{"formula": "NiCuNaSe2", "sg": "No. 8", "xc": "DFT-r2SCAN", "average distance from the Ni site to its 7 nearest neighbors [angstrom]": 2.531}
{"formula": "CrNiF5", "sg": "No. 15", "xc": "DFT-HSE06", "average distance from the Ni site to its 7 nearest neighbors [angstrom]": 2.193}